With harmonic transition-state theory on RPBE//rev-vdW-DF2, we obtain for Ru(CH$_{2}$CHCH$_{2}$)$_{2}$* + H* → Ru(CH$_{2}$CHCH$_{2}$)* + CH$_{3}$CHCH$_{2}$* on Ru(0001) (remark: the barrier may be far too high, as the path may not begin at the reactant's lowest pose) a base-10 logarithm of the per-site forward rate constant in s⁻¹ at 200 °C and unit coverages of 1.0, a base-10 logarithm of the per-site forward rate constant in s⁻¹ at 300 °C and unit coverages of 3.3, a base-10 logarithm of the per-site forward rate constant in s⁻¹ at 400 °C and unit coverages of 4.9 and a log10 of the reverse rate constant in s⁻¹ at 300 °C, per site at unit coverages of -0.7.

With r²SCAN, we obtain for a Zn atom (bonded to 4 O; 3.98 Å from the defect) at an O vacancy (charge +2; the missing O was bonded to 3 Ga; nearest metals Ga at 2.5 Å, Ga at 2.6 Å, Ga at 2.8 Å, Zn at 3.5 Å and Ga at 3.6 Å) in amorphous In-Ga-Zn-O (In:Ga:Zn = 1:2:1) (remark: not checked against measurements; a learned potential made the glass; includes a lasting rearrangement of the glass; without the cell's charged background, about 0.2 eV higher per unit of positive charge; with the core hole its sign may differ) an initial-state Zn 1s core-level shift (CLS) from the mean Zn binding energy in the defect-free film of 0.06 eV and a Zn 1s binding energy shift in the initial-state approximation, relative to the same atom without the defect of 0.01 eV.

Calculations on SiCl$_{2}$* → SiCl* + Cl* on Mo(110) with rev-vdW-DF2 (remark: not checked against measurements) yield an energy change of the surface reaction, each species adsorbed on its own of -1.32 eV.

With transition-state theory on optB88-vdW//r2SCAN+rVV10 (no better than guessing on published processes), we obtain for the initial uptake of tetrakis(dimethylamido)hafnium with no inhibitor on disordered RuO2 layer on Ru(0001), with 3.8 OH per nm² (a model of ruthenium's native oxide) versus amorphous HfO2 with 6.7 OH per nm² (P$_{prec}$ = 10 Pa) (remark: r2SCAN+rVV10 missed its lab check on sticking probabilities; first steps on ideal surfaces, not a film's selectivity; one patch of a glass that a learned potential made; this approach missed its lab check on selectivity; uptake on oxidised Ru may be too high) a base-10 logarithm of the oxidized-Ru-to-HfO$_{2}$ uptake rate ratio at 150 °C of 0.0, a base-10 logarithm of the oxidized-Ru-to-HfO$_{2}$ uptake rate ratio at 250 °C of 0.0 and a base-10 logarithm of the oxidized-Ru-to-HfO$_{2}$ uptake rate ratio at 350 °C of 0.0.

Calculations on the reaction Hf(py)* + pyridine(g) → Hf(py)2* (py = pyridine) at a top Hf atom (originally bonded to 6 F) on amorphous HfF4 (1.39 nm² cell) with RPBE//r2SCAN+rVV10 (remark: not checked against measurements; a state may be metastable; one site of one small amorphous model) yield a ΔE$_{uptake}$ of the ligand of 0.22 eV.

Calculations on the gas-phase ion-pair formation e⁻ + TiCl2(NMe2)2 → TiCl(NMe2)2⁺ + Cl⁻ + e⁻ with ωB97M-V//ωB97X-D3(BJ) (remark: not checked against measurements) yield a 0 K thermochemical limit for the reaction of 7.46 eV.

Calculations on a Si substitutional on Ga in zinc-blende gallium phosphide (BTE-RTA, T = 300 K, q = +1, n$_{def}$ = 1e20 cm⁻³, carrier-phonon scattering not included) with PBEsol (partly with r2SCAN force constants) + T-matrix and Boltzmann transport (remark: the same calculation in r2SCAN missed its lab check on dopants that give free carriers; the defect's scattering is probably a little low) yield a frequency below which phonons carry 50% of the heat of 1.8 THz and a cutoff phonon mean free path for 50% accumulation of κ$_{lat}$ of 670 nm.

Calculations on the gas-phase reaction SiH3(OCH2CF3) → SiH3 + OCH2CF3 with PBE0-D3(BJ) yield a R(Si-O_LG) in the reactant, LG = leaving group of 1.655 Å, a total Wiberg-Mayer bond order to the leaving ligand of 0.76, a relaxed bond stiffness (inverse compliance) of the bond being cleaved of 434 N/m, a q$_{Bader}$(leaving ligand) in the reactant of -0.84 e and a D$_{e}$ to unrelaxed fragments of 459 kJ/mol.

With HSE06 on r2SCAN geometries, we obtain for an In atom (bonded to 5 O; 3.98 Å from the defect) (the lower in coupling of 2 such) at an O vacancy (charge 0; the missing O was bonded to 2 In and 1 Ga; nearest metals In at 1.6 Å, In at 1.8 Å, Ga at 2.8 Å, In at 3.2 Å and In at 3.9 Å) in amorphous In-Ga-Zn-O (In:Ga:Zn = 4:1:1) (remark: such values missed their lab check, which had only other elements; a learned potential made the glass; includes a lasting rearrangement of the glass; the sign means little, as η is near 1) an indium-115 quadrupolar coupling C_Q of -325 MHz.

Calculations on the reaction MoO2Br* + H2 → MoHOBr(OH)* on SiOCH modeled as methylated amorphous SiO$_{2}$ with 2.8 Si-CH$_{3}$ and 1.4 OH groups per nm², following O-H* + MoO$_{2}$Br$_{2}$ → O-MoO$_{2}$Br* + HBr (1.45 nm² supercell) with r2SCAN+rVV10 (remark: one patch of a glass that a learned potential made; the slab may have a lower form) yield a d$_{TS}$(H–O) of the bond formed in the reaction of 1.21 Å, a d$_{TS}$(Mo–H) of the bond formed in the reaction of 1.86 Å, an interatomic H–H distance at the TS for a bond that breaks of 1.11 Å and a lower limit on the imaginary-mode wavenumber at the TS of 1517 cm⁻¹.

With HISS, we obtain for N_O in amorphous Ga-Zn oxide (Ga:Zn = 5:1) (for E$_{F}$ at the conduction band minimum and ½N$_{2}$ and ½O$_{2}$ reservoirs, at the oxygen site formerly bound to gallium at 1.81 and 1.84 Å and zinc at 2.08 Å) (remark: a learned potential made the glass; not checked against measurements, and a related check on crystals missed; one site in one model) a defect formation energy, q = +1 of 7.17 eV and a defect formation energy, q = -1 of 2.99 eV.

Calculations on the reaction Si-O + HF → Si-F + H-O of one molecule with one Si-O bond in organosilicate glass (SiCOH) with one methyl group to each Si (modelled as Si22C22O33H66) (at one 1.62 Å bond picked as typical, with the attacked Si bonded to 3 O and 1 C, and the leaving O to 2 Si at an angle of 150° to the bond) with transition-state theory on r2SCAN+rVV10 (remark: not checked against measurements; the glass is a bond-switching model; no tunnelling or back reaction) yield a lg A at 25 °C (prefactor A in s⁻¹, incl. ZPVE contribution) of 12.8, a common logarithm of the rate constant in s⁻¹ at T = 400 °C, given a molecule neighboring the bond of 2.2, a reaction rate per bond at 400 °C in equilibrium with a gas reservoir at 1 bar (log10 of the value in s⁻¹) of -1.1, a lg A at 400 °C (prefactor A in s⁻¹, incl. ZPVE contribution) of 12.4, a common logarithm of the rate constant in s⁻¹ at T = 900 °C, given a molecule neighboring the bond of 6.4 and a reaction rate per bond at 900 °C in equilibrium with a gas reservoir at 1 bar (log10 of the value in s⁻¹) of 1.7.

With rev-vdW-DF2, we obtain for inward diffusion of O at the Al-terminated θ-CuAl2(001) surface (the most weakly bound atom of an adsorbed layer of 9.6 O atoms/nm² (7 per cell), with the others left on the surface, from its most stable site on the surface to that up to 2.15 Å deep) (remark: not checked against measurements; the layer reconstructs the surface, and other reconstructions may be lower; a whole plane shifted sideways, so it may depend on the slab's size) a zero-point-exclusive overall barrier height of 0.81 eV, a zero-point energy (ZPE) contribution to the activation barrier of -0.03 eV and a pre-exponential factor at 300 °C of 7.2e+12 s⁻¹.

With r2SCAN with HSE06 band edges, we obtain for a F substitutional on O in beta-gallium oxide (4i Wyckoff site, 3 Ga neighbours, mean distance 1.91 Å) (remark: this method missed its lab check) a highest stable defect charge state of 1 e and a q$_{min}$ (lowest stable charge state) of 0.00 e.

With rev-vdW-DF2, we obtain for the reaction ScCp3* → Sc(cyclo[CCHCHCHCH])Cp2* + H* on Al/Sc-terminated Al3Sc(111) (remark: this method missed its lab check; a lower path, on which other bonds change too, may exist) an energy barrier for the surface reaction from the adsorbed initial state of 1.03 eV and a saddle-point energy with respect to the gaseous reactant of -0.44 eV.

With r2SCAN+rVV10//rev-vdW-DF2, we obtain for SiClF$_{2}$(ads) → SiF$_{2}$(ads) + Cl(ads) on Si-terminated RhSi(011) (MnP type, axes b < a < c) (remark: not checked against measurements) an energy change of the surface reaction, each species adsorbed on its own of -0.45 eV.